Calculated properties

compound & theory & remark & result \\
\hline
ScAl₃(100) [Pm3̄m]/MgH₂(100) [P4₂/mnm] & r2SCAN+rVV10 with HSE06 band edges & this method failed a lab check: a barrier's change between two metals on one substrate & n-SBH 1.38 eV; p-SBH 3.50 eV \\
RbNdS₂(101̄4) [R3̄m] on LiAlGe(110) [F4̄3m] & r2SCAN+rVV10 & - & work of separation W_sep 0.757 J m⁻²; shortest interfacial contact distance 2.35 Å; interfacial dipole energy -1.34 eV \\
film of Al₃Sc(111) on Al-terminated Ti₃AlC₂(0001) & r2SCAN+rVV10 & - & work of separation W_sep 2.35 J m⁻²; work of adhesion (lesser of the work of separation and twice the metal surface energy) 2.35 J m⁻²; θc 55.7 °; interface spacing 2.39 Å \\
ZrN(100) [Fm3̄m] on C(100) [Fd3̄m] & r2SCAN+rVV10 & - & shortest interfacial contact distance 2.17 Å; interfacial dipole energy -4.05 eV \\